Relaxed structures from a DFT study of an O vacancy near the interface of orthorhombic HfO2(100) on amorphous SiO2

They can include metastable forms and reference structures, such as a clean host or a free molecule. Learned potentials proposed many of the starting structures, and made any amorphous part.

A periodic cell (Hf100O347Si74, charge -1, net moment 1 μB), relaxed in HSE06:
521
Lattice="11.312 11.2991 0 -11.2096 11.2991 0 0 0 25.829" pbc="T T T"
O -1.617 7.97 0.017
O -0.096 10.213 0.042
O -1.552 19.28 0.011
O -0.046 21.521 0.025
O 6.764 12.377 0.149
O 2.889 6.003 0.166
O -6.324 7.646 0.228
O 4.948 7.627 0.224
O -4.51 12.385 0.162
O 2.924 17.311 0.156
O 0.351 6.773 0.317
O -4.026 8.858 0.281
O 7.246 8.852 0.26
O -1.941 13.203 0.294
O 9.322 13.219 0.288
O 0.393 18.064 0.333
O -8.821 10.929 0.389
O 2.447 10.912 0.387
O -6.338 15.432 0.404
O 4.916 15.453 0.428
Hf -8.83 13.145 0.941
Hf -2.131 15.42 0.949
Hf -2.18 4.117 0.964
Hf 1.1 4.969 0.972
Hf 2.444 13.129 0.951
Hf 1.147 16.263 0.97
Hf -7.712 9.322 1.134
Hf 3.552 9.283 1.088
Hf -0.011 8.567 1.2
Hf 0.056 19.884 1.194
Hf 4.635 5.845 1.309
Hf -4.473 10.7 1.295
Hf 6.808 10.685 1.261
Hf 4.663 17.183 1.295
Hf -3.075 7.381 1.407
Hf -0.795 11.905 1.438
Hf 10.466 11.91 1.426
Hf -5.333 14.092 1.371
Hf 5.927 14.099 1.357
Hf -3.002 18.696 1.403
O 8.759 10.709 1.748
O -2.514 10.714 1.766
O -7.026 12.928 1.83
O 4.269 12.906 1.785
O -0.344 14.995 1.843
O -0.388 3.709 1.858
O -4.707 6.181 1.877
O 1.855 8.431 1.893
O -4.638 17.518 1.872
O 1.912 19.698 1.889
O 0.922 1.106 2.424
O 2.022 3.397 2.416
O -5.95 10.053 2.424
O 5.31 10.056 2.395
O 0.988 12.384 2.446
O -3.541 14.631 2.413
O 7.714 14.624 2.419
O 2.059 14.68 2.438
O -2.408 5.587 2.583
O -1.38 7.899 2.557
O 4.154 7.875 2.645
O -2.342 16.898 2.57
O 3.244 16.855 2.647
O -1.31 19.213 2.557
O 3.189 5.563 2.651
O -7.104 7.862 2.655
O -0.272 10.188 2.673
O -4.778 12.342 2.733
O 6.511 12.314 2.719
O -0.197 21.505 2.663
O 0.713 6.129 2.934
O 0.769 17.405 2.948
O -3.787 8.632 2.997
O 7.486 8.658 2.981
O -8.242 10.615 2.985
O 3.016 10.684 3.023
O 5.337 15.299 3.035
O -5.909 15.414 2.965
O -1.5 1.628 3.101
O -1.447 12.922 3.109
Hf 0.298 2.821 3.605
Hf -4.235 5.099 3.644
Hf 2.419 7.288 3.607
Hf 4.643 11.812 3.597
Hf 0.301 14.133 3.608
Hf -4.161 16.414 3.63
Hf 2.461 18.595 3.614
Hf -2.027 9.65 3.711
Hf 9.265 9.67 3.708
Hf -6.729 11.89 3.651
Hf 3.457 4.035 4.003
Hf -0.992 6.266 4.018
Hf -5.644 8.583 3.969
Hf 5.643 8.561 3.953
Hf 1.259 10.828 3.974
Hf -9.961 10.89 3.979
Hf -3.308 13.095 4.01
Hf 7.975 13.106 4.012
Hf 3.465 15.352 4.008
Hf -0.94 17.577 4.016
O -0.926 4.215 4.53
O -5.455 6.501 4.484
O 5.823 6.522 4.48
O 1.247 8.745 4.5
O -3.189 11.044 4.528
O 8.069 11.056 4.523
O 3.535 13.261 4.461
O -0.911 15.52 4.517
O 1.301 20.04 4.496
O -6.25 10.339 5.039
O 5.049 10.319 5.011
O 0.561 12.576 5.012
O -3.951 14.852 5.022
O 7.322 14.857 5.048
O -1.679 19.373 5.044
O 0.424 1.298 5.05
O 2.733 5.806 5.111
O -1.733 8.066 5.05
O 2.792 17.094 5.109
O 1.745 3.494 5.191
O -2.819 5.795 5.202
O -7.334 8.042 5.246
O 3.925 8.06 5.233
O -0.587 10.33 5.249
O 1.717 14.829 5.212
O -2.772 17.102 5.201
O -0.541 21.635 5.24
O -5.009 12.561 5.331
O 6.202 12.594 5.302
O 0.176 6.505 5.724
O -4.349 8.786 5.681
O 6.923 8.797 5.68
O 2.455 11.045 5.713
O -2.081 13.319 5.745
O 4.704 15.543 5.716
O -6.547 15.597 5.704
O 0.223 17.806 5.724
O -8.886 10.959 5.789
O 9.148 13.316 5.765
Hf -8.913 13.02 6.19
Hf 0.134 19.902 6.235
Hf -2.187 4.06 6.276
Hf 4.551 6.338 6.253
Hf 0.074 8.587 6.251
Hf -4.442 10.834 6.276
Hf 6.828 10.852 6.258
Hf 2.342 13.087 6.26
Hf -2.157 15.357 6.273
Hf 4.605 17.61 6.26
Hf 1.373 5.092 6.64
Hf -3.179 7.39 6.58
Hf -7.626 9.613 6.617
Hf 3.638 9.642 6.597
Hf -0.897 11.921 6.591
Hf 10.372 11.927 6.598
Hf -5.434 14.144 6.592
Hf 5.886 14.165 6.647
Hf 1.401 16.406 6.646
Hf -3.125 18.696 6.578
O -4.864 6.199 7.108
O 1.912 8.529 7.129
O -7.117 12.982 7.144
O -4.818 17.517 7.106
O 1.961 19.771 7.131
O -0.359 3.951 7.155
O -2.624 10.786 7.168
O 8.633 10.782 7.165
O 4.159 13.036 7.18
O -0.324 15.252 7.158
O 0.829 1.133 7.592
O -1.402 7.927 7.627
O 5.393 10.206 7.634
O 0.87 12.428 7.574
O -1.347 19.223 7.624
O 3.147 5.65 7.673
O -5.866 10.183 7.657
O -3.632 14.715 7.673
O 7.656 14.727 7.704
O 3.19 16.926 7.678
O -2.514 5.66 7.814
O -6.999 7.925 7.847
O 4.259 7.952 7.837
O -0.268 10.167 7.798
O -2.474 16.953 7.812
O -0.211 21.465 7.791
O 1.978 3.399 7.921
O 6.547 12.455 7.943
O 2.027 14.667 7.909
O -4.731 12.441 7.955
O 0.769 6.238 8.325
O -3.761 8.519 8.327
O 7.5 8.525 8.326
O 0.813 17.514 8.347
O -1.525 1.743 8.416
O -8.189 10.745 8.387
O 3.067 10.781 8.359
O -1.481 13.038 8.411
O -5.992 15.22 8.395
O 5.288 15.236 8.415
Hf 2.495 7.396 8.85
Hf 9.194 9.692 8.848
Hf 0.194 2.863 8.914
Hf -4.339 5.191 8.886
Hf -2.07 9.692 8.855
Hf -6.498 11.92 8.933
Hf 4.773 11.934 8.928
Hf 0.225 14.164 8.916
Hf -4.306 16.477 8.864
Hf 2.539 18.686 8.857
Hf -10.047 10.785 9.124
Hf 1.216 10.777 9.124
Hf -1.086 6.388 9.158
Hf -1.049 17.688 9.157
Hf 3.408 4.018 9.32
Hf -5.583 8.663 9.278
Hf 5.681 8.665 9.268
Hf -3.328 13.209 9.309
Hf 7.952 13.212 9.323
Hf 3.462 15.314 9.323
O 1.209 8.727 9.643
O 1.258 20.025 9.642
O -5.583 6.568 9.678
O 5.669 6.566 9.667
O -0.98 4.326 9.81
O -0.938 15.622 9.81
O -3.019 11.212 9.946
O 8.242 11.212 9.941
O -7.699 13.242 9.962
O 3.567 13.245 9.969
O 0.62 1.214 10.097
O 0.679 12.512 10.08
O 2.719 5.811 10.234
O -1.697 8.13 10.214
O -6.123 10.425 10.241
O 5.144 10.428 10.223
O 2.773 17.102 10.238
O -1.651 19.429 10.211
O -0.595 10.335 10.329
O -0.545 21.633 10.325
O -2.879 5.946 10.37
O -3.942 14.991 10.372
O 7.324 14.996 10.387
O -2.838 17.242 10.364
O -7.391 8.159 10.517
O 3.87 8.163 10.51
O 1.599 3.522 10.607
O -5.055 12.743 10.598
O 6.209 12.746 10.592
O 1.645 14.822 10.597
O -4.286 8.916 10.947
O 6.969 8.915 10.944
O 0.005 6.538 10.994
O -6.575 15.584 11.032
O 4.683 15.581 11.034
O 0.05 17.836 10.995
O -2.157 2.197 11.133
O -9.009 10.812 11.101
O 2.256 10.81 11.094
O -2.111 13.496 11.127
Hf 4.445 6.374 11.409
Hf 0.123 8.631 11.41
Hf 4.496 17.671 11.416
Hf 0.174 19.928 11.407
Hf -2.249 4.255 11.463
Hf -9.048 12.846 11.485
Hf 2.211 12.844 11.48
Hf -2.208 15.551 11.457
Hf -4.554 10.923 11.641
Hf 6.71 10.923 11.634
Hf -1.274 11.706 11.64
Hf 9.998 11.706 11.642
Hf 1.232 5.248 11.824
Hf -3.056 7.527 11.814
Hf 1.277 16.546 11.823
Hf -3.007 18.826 11.808
O -4.897 6.328 12.138
Hf -5.322 14.333 12.072
Hf 5.943 14.336 12.075
O -4.848 17.632 12.132
O 1.813 8.211 12.279
Hf -7.923 9.465 12.27
Hf 3.339 9.464 12.272
O 1.863 19.508 12.277
O -0.447 3.977 12.492
O -0.401 15.274 12.488
O 0.28 1.475 12.594
O -2.826 11.044 12.566
O 8.437 11.046 12.559
O 0.328 12.774 12.582
O 3.007 5.787 12.801
O 3.053 17.084 12.802
O -1.393 8.155 12.859
O -0.304 10.286 12.898
O -7.746 12.303 12.93
O 3.512 12.303 12.928
O -2.45 17.079 12.949
O -1.345 19.454 12.856
O -0.252 21.583 12.897
O -2.498 5.78 12.955
O -6.099 10.351 13.048
O 5.162 10.355 13.041
O -6.654 7.705 13.141
O 4.605 7.711 13.135
O -5.131 12.556 13.099
O 6.129 12.558 13.093
O 1.893 3.27 13.238
O 1.941 14.566 13.234
O -3.759 15.085 13.188
O 7.507 15.083 13.196
Si 0.282 2.865 13.39
Si 0.329 14.161 13.384
Si -5.173 7.194 13.547
Si 6.086 7.198 13.541
O -3.985 8.233 13.524
O 7.275 8.235 13.52
O -6.674 14.705 13.557
O 4.585 14.705 13.557
O 0.804 5.83 13.748
Si -6.432 11.806 13.744
Si 4.828 11.809 13.74
O 0.849 17.126 13.747
Si -0.948 9.257 13.986
Si -0.9 20.555 13.983
Si -3.459 5.132 14.111
O -8.538 9.839 14.149
Si -3.412 16.433 14.104
O 2.726 9.841 14.15
Si 2.28 6.106 14.287
Si 3.209 14.795 14.349
Si 2.326 17.403 14.288
Si 3.162 3.498 14.352
O -4.793 5.978 14.592
O -4.746 17.279 14.585
O -0.264 2.683 14.849
O 0.321 8.71 14.806
O -0.215 13.971 14.843
O 0.368 20.007 14.804
O 2.891 4.873 15.146
Si 1.895 8.906 15.146
O -2.073 9.594 15.099
O 9.184 9.596 15.096
O 2.936 16.169 15.145
Si 1.942 20.204 15.145
O 2.546 7.418 15.163
O 2.591 18.715 15.164
O -6.457 11.969 15.373
O 4.804 11.973 15.369
O -8.365 13.639 15.444
O 2.894 13.637 15.442
O -2.527 16.275 15.445
O -2.574 4.976 15.451
O -10.832 11.598 15.957
O 0.435 11.596 15.961
Si -0.237 1.766 16.175
Si -0.183 13.062 16.174
Si -7.122 13.121 16.33
Si 4.137 13.121 16.329
O -1.775 7.347 16.422
O -1.726 18.647 16.411
O -6.18 14.45 16.495
O 5.077 14.451 16.499
Si -2.065 8.937 16.593
O -1.733 12.859 16.583
O 9.524 12.866 16.578
Si -2.017 20.236 16.588
Si -1.879 5.763 16.693
O 1.82 9.512 16.669
Si -1.828 17.063 16.684
O 1.866 20.813 16.667
O -0.484 5.015 17.038
O -0.433 16.314 17.026
Si 0.588 10.452 17.122
Si 0.633 21.753 17.118
O 0.544 2.63 17.294
O 0.598 13.931 17.289
O -3.745 14.379 17.266
O 7.511 14.381 17.27
O 7.771 9.147 17.393
O -3.487 9.15 17.395
O -0.822 9.656 17.366
O -0.776 20.956 17.363
Si -5.202 14.889 17.701
Si 6.054 14.888 17.706
O -7.543 12.692 17.841
O 3.716 12.691 17.841
Si -2.555 13.472 17.824
Si 8.703 13.473 17.823
Si -0.221 3.808 18.098
O -2.667 5.562 18.073
Si -0.168 15.111 18.09
O -5.145 16.462 18.105
O 6.11 16.461 18.113
O -2.611 16.865 18.066
O -10.351 11.282 18.473
O 0.919 11.276 18.479
O -1.576 3.097 18.67
O -3.196 12.268 18.67
O 8.063 12.262 18.661
O -1.521 14.4 18.666
Si -4.201 8.909 18.858
Si 7.059 8.907 18.858
Si -3.959 5.806 18.97
O -5.674 14.064 19.004
O 5.583 14.062 19.009
Si -3.903 17.105 18.963
O -5.813 9.054 19.152
O 5.447 9.051 19.152
O 0.657 4.31 19.328
O -3.974 7.376 19.254
O 7.289 7.374 19.256
Si -6.971 13.157 19.303
Si 4.284 13.155 19.305
O 0.708 15.617 19.319
O 1.263 6.879 19.668
O 1.316 18.183 19.663
O -3.481 9.934 19.879
O 7.777 9.935 19.879
Si 0.336 10.92 19.942
Si 8.468 11.386 19.95
Si 0.383 22.225 19.938
O -1.212 11.248 20.012
O 10.044 11.25 20.017
Si -2.789 11.384 19.953
O 0.54 9.342 20.058
O -6.503 11.853 20.104
O 4.748 11.85 20.108
O 0.592 20.648 20.052
O -7.927 13.965 20.35
O -3.826 5.071 20.393
Si 1.157 5.417 20.356
O -8.186 8.704 20.382
O 3.074 8.7 20.384
O 3.329 13.965 20.352
O -3.766 16.36 20.381
Si 1.205 16.723 20.352
Si 1.591 19.514 20.547
Si 1.54 8.208 20.552
Si -6.582 8.782 20.578
Si 4.679 8.778 20.578
O 2.632 5.093 20.889
O 2.677 16.392 20.891
O 1.037 11.741 21.122
O -10.225 11.751 21.114
O -6.134 15.644 21.194
O 5.117 15.649 21.2
O -6.068 7.444 21.332
O 5.193 7.436 21.326
O -3.22 12.179 21.264
O 8.03 12.192 21.252
Si 3.561 3.899 21.401
Si 3.604 15.198 21.405
O 0.236 16.808 21.649
O 0.191 5.501 21.655
O -6.21 9.923 21.669
O 5.05 9.918 21.669
Si -6.53 11.491 21.684
Si 4.728 11.487 21.688
Si -4.631 15.916 21.666
Si 6.617 15.927 21.677
O 1.065 7.92 22.075
O 1.11 19.226 22.068
O -3.975 14.563 22.228
O 7.272 14.572 22.236
O 3.306 11.746 22.343
O -7.954 11.754 22.333
Si -3.973 12.971 22.411
Si 7.282 12.978 22.408
Si -9.525 11.968 22.537
Si 1.734 11.959 22.547
O -5.47 12.38 22.512
O 5.789 12.378 22.514
O -4.775 5.781 22.813
Si 0.459 6.604 22.82
O -4.708 17.071 22.8
Si 0.503 17.912 22.814
Si -5.804 7.036 22.881
Si 5.466 7.019 22.87
O 3.355 3.664 22.994
O 3.395 14.961 22.997
O 1.38 2.141 23.132
O 1.425 13.431 23.142
O 4.092 6.679 23.627
O -10.018 10.885 23.644
O 4.129 18.003 23.632
O -0.901 6.75 23.67
O -5.1 8.234 23.739
O 6.171 8.216 23.727
O 1.239 10.877 23.654
O -0.854 18.054 23.666
O 1.627 6.209 23.842
O -3.141 12.707 23.774
O 8.126 12.718 23.765
O 1.668 17.523 23.84
Si 2.501 2.85 24.111
Si 2.547 14.144 24.117
Si 2.838 6.942 24.652
Si 2.87 18.269 24.654
O -7.907 13.04 24.942
O 3.352 13.033 24.943
O 2.671 8.469 25.145
Si -5.4 8.689 25.245
Si 5.869 8.667 25.232
Si -10.114 11.065 25.23
Si 1.145 11.058 25.241
O 2.698 19.789 25.157
Si -1.112 6.428 25.262
Si -3.315 13.222 25.268
Si 7.95 13.23 25.26
Si -1.056 17.732 25.259
O 1.864 3.578 25.47
O -0.621 4.789 25.522
O 1.919 14.868 25.483
O -0.568 16.086 25.511
O -6.069 10.11 25.642
O 5.198 10.089 25.617
O -3.795 14.722 25.619
O 7.459 14.724 25.621
O 0.577 1.232 25.739
O -2.658 5.884 25.811
O 0.632 12.521 25.757
O -2.601 17.194 25.805
